Calculated properties

We ran GGA-PBEsol on a (110)-oriented CsKS surface (space group F-43m, No. 216) (5.5 Å thin film) and found that its electron affinity (EA) is 1.25 eV.

When a sheet of ordered SnS0.5Se0.5 (space group Pmc2_1, No. 26) (1 layer thick) is calculated with DFT-LDA, the electron affinity (EA) is 3.58 eV.

When the (001) face of cassiterite (SnO2) (6.4 Å thin film) is calculated with HSE06@PBE, the electron affinity (EA) is 5.92 eV. Experiment gives SnO2 (P42/mnm) an electron affinity of 5 eV.

When a sheet of BiSbSeTe2 is calculated with GGA-PBEsol (remark: doubtful), the electron affinity (EA) is 4.65 eV.